First-principles data

1. gadolinium scandium gallium oxide Gd2Sc2Ga2O [I4/mmm]: DFT-r2SCAN electrons per atom (filled shells, Gd 5d) 2.0, band centre from the Fermi level (filled shells, Gd 5d) -1.73 eV, electrons per atom (filled shells, Gd 4f) 7.0, band centre from the Fermi level (filled shells, Gd 4f) -5.44 eV, electrons per atom (filled shells, Sc 3d) 1.7, band centre from the Fermi level (filled shells, Sc 3d) -2.32 eV
2. Sr4Ta3VO12 [Im-3m]: r²SCAN+U field gradient Vzz (Sr) -1.95 ×10²¹ V/m², field gradient's asymmetry (Sr) 0.00, quadrupole coupling size (Sr) 14.3 MHz, highest NQR line (Sr) 2.39 MHz, field gradient Vzz (Ta) -23.7 ×10²¹ V/m², field gradient's asymmetry (Ta) 0.00